Simulation summary

crystal; case; method; remark; ¹⁷O C_Q [MHz]
amorphous InGaZnO₄ quenched at 3 K/ps; "O atom (bonded to 2 Ga and 1 Zn; 2.99 Å from the defect) at an O vacancy holding two H (charge 0; as two H on metals; the missing O was bonded to 1 In, 1 Ga and 1 Zn; nearest metals Zn at 2.1 Å, In at 2.1 Å, Zn at 2.7 Å, Ga at 3.0 Å and Ga at 3.1 Å)"; LAK on r2SCAN geometries; "such values missed their lab check; a learned potential made the glass"; -4.83